Calculated properties

PtBr$_{2}$I$_{2}$ in P-1, No. 2, neutral iodine-site vacancy (VI) (site 1 of 2), 30-atom host supercell; r2SCAN+D3(BJ); mean outward relaxation of the nearest neighbours around the defect 0.053 Å; maximum host-atom displacement 0.174 Å
Rb$_{2}$LiRhH$_{6}$(11-20) slab in P-3m1, No. 164, film 11.8 angstroms in thickness; HISS; computed minimum vertical band gap 4.407 eV
Ta8Co in I4/mmm, (110) surface, 20.3 Å film; GGA-PBEsol; γ$_{surf}$ 2.7 J/m^2
Nb$_{2}$RuAl$_{3}$ in P6$_{3}$/mmc, No. 194; GGA-PBEsol; bulk modulus B 178 GPa
Ag$_{2}$HgSe$_{2}$ in P-1, No. 2, zinc-for-silver substitution (ZnAg), 1 in every 14 substituted; GGA-PBEsol; substitutional energy 0.1 eV
Cs$_{4}$PtO$_{4}$(010) slab in C2/m, No. 12, film 9.9 angstroms in thickness; DFT-LDA (remark: doubtful: it includes the strain energy of another functional's geometry); γ$_{surf}$ 0.6 J/m^2
SrGeF$_{6}$(001) slab in Fm-3m, No. 225, film 12.6 angstroms in thickness; r²SCAN; conduction band minimum below the vacuum level 2.4 eV
TaW$_{2}$Mo in P4/mmm, No. 123, scandium-for-tantalum substitution (ScTa), 1 in every 8 substituted; vdW-DF2; DOS within ~0.4 eV of E$_{F}$ 0.484 states/eV per atom
AuSbS2 in P-1; MGGAC; m$_{e}$* 0.40 m0
Rh$_{3}$InPbS$_{2}$ in R-3m, No. 166, neutral antisite rhodium on the sulfur sublattice (RhS), 28-atom host supercell; AM05; DOS within ~0.4 eV of E$_{F}$ 0.449 states/eV per atom
AlAsO$_{4}$(100) slab in Cmmm, No. 65, film 12.0 angstroms in thickness; vdW-DF-cx (remark: doubtful: it includes the strain energy of another functional's geometry); γ$_{surf}$ 2.4 J/m^2
Ca3ScCoO6 in R-3c, Ir substituting for Co, 1 in 4; HSE03; computed maximum gap around the Fermi energy 3.289 eV; computed occupied-unoccupied gap 3.289 eV
Sr$_{2}$ScSbO$_{6}$, (010)-oriented film, approx. thickness 11 Å, S instead of the outermost O; GGA-PBEsol; average nearest-neighbour interatomic distance 2.129 Å; height difference Δz between the highest and lowest atoms 12.05 Å; substituent–host nearest-neighbor distance in the film 2.305 Å
Hf4ZrSSe9 in P3m1, neutral Hf vacancy (site 1 of 4), 45-atom cell; HSE06+D3(BJ) (remark: doubtful: the moment doesn't fit the electron count, so bands are partly filled on this k-mesh); computed occupied-unoccupied gap 0.000 eV; total spin magnetic moment of the cell 3 Bohr magnetons; maximum local spin moment 0.393 Bohr magnetons
Ta3Mo in P4/nmm, neutral Mo vacancy, 32-atom cell; r²SCAN; mean outward relaxation of the nearest neighbours around the defect -0.011 Å; maximum host-atom displacement 0.029 Å
perovskite CsCaH$_{3}$; vdW-DF; m$_{e}$* 0.49 m0